According to LDA, Mo4Se5S3 (Cm) has a cell volume per atom of 19 Å^3/atom.

At the LDA level, metacinnabar (mercuric sulfide) shows a ΔH$_f$ of -0.4 eV per atom. In experiments on it, the formation enthalpy is -54.26 kJ/mol (black, 298 K).

At the PBE level, Cu$_9$InSnSb (P4mm) (on the lattice of Ag9InSnSb) shows a computed band gap E$_g$ of 0.0 eV.

At the PBE level, Ti$_2$InS$_3$ (P-3m1) (on the lattice of Zr2InS3) shows a mean nearest-neighbour distance of 2.703 Å and a ⟨d⟩ from the Ti site to its 6 NNs of 2.515 Å.